Calculated properties

optB88-vdW on rev-vdW-DF2 geometries predicts that an ordered monolayer of the carboxylic acid C7HF5O2 (R-COOH → RCOO* + ½ H2, R = pentafluorophenyl) on clean Ir(111) (2.62 molecules/nm², 1 per cell) (remark: not checked against measurements; a thicker slab probably binds a little more strongly) has a per-molecule reaction energy ΔEr (from the uncoated surface and gaseous reactant, ΔEr < 0 favorable) of -1.26 eV.